Calculated properties

| Formula | Symmetry | Case | Functional | Remark | Result |
|---|---|---|---|---|---|
| Cd2AuZn3 | R-3m | - | GGA-PBEsol | - | average volume per atom 16.8 A^3/atom |
| Tl$_{4}$SrBaO$_{4}$ | P2/m | - | LDA | - | CBM effective mass 0.26 m0 |
| Hg$_{6}$Sr$_{2}$RaAs$_{6}$ | P$\bar{3}$1m | on the lattice of RaSr2Cd6As6 | r²SCAN | - | DOS within ~0.4 eV of E$_{F}$ 0.079 states/eV per atom |
| C3H5AuFN | P21/m | - | r2SCAN+D3(BJ) | - | reciprocal of the direction-averaged inverse hole effective mass 2.134 m0 |
| Fe2PtPdNi4 | P4/mmm | - | LDA | - | Hill shear modulus 109.0 GPa; E$_{Hill}$ 284.6 GPa; elastic constant C$_{11}$ 341.6 GPa; elastic constant C$_{12}$ 189.2 GPa; elastic constant C$_{13}$ 198.4 GPa; elastic constant C$_{33}$ 333.8 GPa |
| Al$_{3}$InN$_{2}$As$_{2}$ | Cmm2 | - | BEEF-vdW | - | DOS within ~0.2 eV of E$_{F}$ 0.248 states/eV per atom |
| CO$_{2}$ | Pnma | at 4 GPa | TPSS | - | computed lowest direct bandgap 7.294 eV |
| Sn$_{3}$ZnIr$_{4}$Ca$_{2}$ | P$\bar{4}$m2 | - | PET-OMAD-S (machine-learned potential) | - | formation energy from the elements -0.39 eV/atom |
| Cu3PTe4 | I-42m | - | r²SCAN | - | average volume per atom 25.6 A^3/atom |
| CdPdSr$_{2}$ | P4/mmm | - | SCAN | - | average volume per atom 28.4 A^3/atom |
| Ga$_{4}$InIrDy | P4/mmm | - | r²SCAN | - | DOS within ~0.2 eV of E$_{F}$ 0.662 states/eV per atom; near-E$_{F}$ spin polarization -63.25 %; maximum atom-resolved spin moment 4.688 μ_B |
| CuCsC$_{2}$ | P4/mmm | - | HSE | - | strong-absorption onset (α = 10 μm⁻¹) 3.547 eV; 589 nm reflectivity 8.539 %; n(589 nm) 1.826; extinction coefficient at 589 nm 0.000; n(193 nm) 1.442; extinction coefficient at 193 nm 0.287 |
| PdCo$_{2}$Si$_{2}$ | P4/mbm | -1.2% biaxial strain in the (100) plane | MACE-MPA-0 (machine-learned potential) | - | average volume per atom 11.5 A^3/atom |
| SnInCo$_{2}$Ir$_{2}$Hf$_{2}$ | P$\bar{4}$m2 | - | PET-OMat-S (machine-learned potential) | without LO-TO splitting | highest phonon wavenumber at q = 0 (without LO–TO splitting) 194 cm-1 |
| cubic LiRb2PF6 | #225 | - | MGGAC | doubtful | CBM effective mass 1.42 m0 |
| YbRbSe$_{2}$ | R$\bar{3}$m | +1% biaxial strain in the (0001) plane, other dimensions held | CAM-B3LYP | 4f levels left out | computed lowest direct bandgap 6.290 eV |
| CuV$_{6}$TeSe | P$\bar{6}$ | - | SevenNet-l3i5 (machine-learned potential) | doubtful: it relaxed to a cell whose proportions differ from the given one's by over 8%; without LO-TO splitting | highest phonon wavenumber at q = 0 (without LO–TO splitting) 300 cm-1 |
| PbTi$_{2}$LiO$_{6}$ | C2/c | - | r²SCAN | - | formation energy from the elements -2.57 eV/atom |
| VCo4Ga3 | P4/mmm | - | SOGGA11 | - | computed bandgap energy 0.00 eV |
| W$_{2}$Ta | P6$_{3}$/mmc | - | MACE-MPA-0 (machine-learned potential) | - | formation energy from the elements 0.06 eV/atom |
| SnH$_{4}$ | I$\bar{4}$3m | - | SCAN+rVV10 | - | reciprocal of the direction-averaged inverse hole effective mass 0.874 m0 |
| RhCoCuF$_{6}$ | P312 | - | GGA-PBEsol | - | strong-absorption onset (α = 10 μm⁻¹) 0.759 eV; 589 nm reflectivity 22.59 %; n(589 nm) 0.773; extinction coefficient at 589 nm 0.923; n(193 nm) 2.351 |
| Al$_{4}$NiCo$_{2}$Ir | R$\bar{3}$m | - | HISS | - | net magnetic moment μ 0.30 μB per atom |
| CuTiSc | P$\bar{6}$2m | - | r2SCAN+rVV10 | - | DOS within ~0.2 eV of E$_{F}$ 0.837 states/eV per atom; near-E$_{F}$ spin polarization 46.83 %; maximum atom-resolved spin moment 0.783 μ_B |